{"formula": "wurtzite aluminium nitride", "sg": "P6_3mc", "case": "substitutional Co impurity at the Al site, charge +1, spin 5/2, about C3v symmetry, nucleus: N with 1 Co at 1.90 Å and 3 Al at 1.92 Å, 1.9 Å from the atom with the most spin, mean of 4 alike", "xc": "DD-PBE0 on HSE06 geometries", "isotropic ¹⁴N hyperfine coupling a [MHz]": 5.89, "axial ¹⁴N hyperfine coupling b (A∥ = a + 2b) [MHz]": 1.93, "quadrupole coupling eQVzz/h of ¹⁴N [MHz]": 1.21, "net spin on the atom (in its Voronoi cell) [electrons]": 0.374}
{"formula": "cubic boron nitride", "case": "defect pair of a substitutional C impurity at the N site and a substitutional C impurity at the N site, charge -1, spin 1/2, about C2v symmetry, nucleus: N with 4 B at 1.56 to 1.59 Å, 2.58 Å from the atom with the most spin, mean of 2 alike", "xc": "PBEsol on HSE06 geometries", "isotropic ¹⁴N hyperfine coupling a [MHz]": 5.73, "axial ¹⁴N hyperfine coupling b (A∥ = a + 2b) [MHz]": 2.15, "quadrupole coupling eQVzz/h of ¹⁴N [MHz]": 0.21, "net spin on the atom (in its Voronoi cell) [electrons]": 0.035}
{"formula": "wurtzite gallium(III) nitride", "case": "defect pair of a substitutional Cd impurity at the Ga site and a substitutional In impurity at the Ga site, charge 0, spin 1/2, about Cs symmetry, nucleus: N with 2 Ga at 1.89 Å, 1 In at 2.11 Å and 1 Cd at 2.14 Å, 3.39 Å from the atom with the most spin", "xc": "DD-PBE0 on HSE06 geometries", "isotropic ¹⁴N hyperfine coupling a [MHz]": 6.45, "axial ¹⁴N hyperfine coupling b (A∥ = a + 2b) [MHz]": 7.79, "quadrupole coupling eQVzz/h of ¹⁴N [MHz]": 0.90, "net spin on the atom (in its Voronoi cell) [electrons]": 0.153}
{"formula": "β-trisilicon tetranitride", "sg": "P6_3/m", "case": "defect pair of a substitutional C impurity at the Si site and a substitutional Ge impurity at the Si site, charge +1, spin 1/2, about C1 symmetry, nucleus: N with 2 Si at 1.73 to 1.74 Å and 1 Ge at 1.82 Å, 2.74 Å from the atom with the most spin", "xc": "DD-PBE0 on HSE06 geometries", "isotropic ¹⁴N hyperfine coupling a [MHz]": 8.44, "axial ¹⁴N hyperfine coupling b (A∥ = a + 2b) [MHz]": 4.63, "quadrupole coupling eQVzz/h of ¹⁴N [MHz]": -2.29, "net spin on the atom (in its Voronoi cell) [electrons]": 0.080}